DFT results

According to r²SCAN+U, Sr3LaV2O8 (Amm2) has a number of 5d electrons per lanthanum atom in filled states of 1.2, a normalized first moment of the occupied La 5d projected density of states about the VBM of -3.98 eV, a number of 4f electrons per lanthanum atom in filled states of 0.2, a normalized first moment of the occupied La 4f projected density of states about the VBM of -3.12 eV, a number of 3d electrons per vanadium atom in filled states of 3.1 and a normalized first moment of the occupied V 3d projected density of states about the VBM of -3.28 eV. According to r²SCAN+rVV10, Gd2SiBr2 (P-3m1) has a number of 5d electrons per gadolinium atom in filled states of 1.9, a number of 4f electrons per gadolinium atom in filled states of 7.1, a normalized first moment of the occupied Gd 4f projected density of states about the VBM of -5.25 eV, a number of 3p electrons per silicon atom in filled states of 3.2, a normalized first moment of the occupied Si 3p projected density of states about the VBM of -1.12 eV and a number of 4p electrons per bromine atom in filled states of 5.3. At the DFT-r2SCAN level, BaMgAg2Au (Imm2) shows a number of 5p electrons per barium atom in filled states of 6.0, an occupied Ba 5p band center relative to the Fermi level of -13.88 eV, a number of 4d electrons per silver atom in filled states of 9.9, an occupied Ag 4d band center relative to the Fermi level of -4.91 eV, a number of 5d electrons per gold atom in filled states of 9.8 and an occupied Au 5d band center relative to the Fermi level of -4.69 eV. According to DFT-r2SCAN, Y2TiPt4Ge3 (P-4m2) has a number of 4s electrons per germanium atom in filled states of 1.4, an occupied Ge 4s band center relative to the Fermi level of -9.58 eV, a number of 4p electrons per germanium atom in filled states of 3.1 and an occupied Ge 4p band center relative to the Fermi level of -3.94 eV.